NiGe2 (Fm-3m) was studied in PBEsol+DMFT, where its maximum dynamically screened moment of a d shell in the paramagnetic state equals 0.034 Bohr magnetons, its maximum instantaneous local moment of a d shell equals 0.985 Bohr magnetons and its quasiparticle mass renormalization equals 1.103. TaNbSe2S2 (Pm, monoclinic) (superlattice with 2/2 periodicity) was studied in PBEsol+DMFT, where its maximum dynamically screened moment of a d shell in the paramagnetic state equals 0.167 Bohr magnetons, its maximum instantaneous local moment of a d shell equals 1.693 Bohr magnetons and its quasiparticle mass renormalization equals 1.067.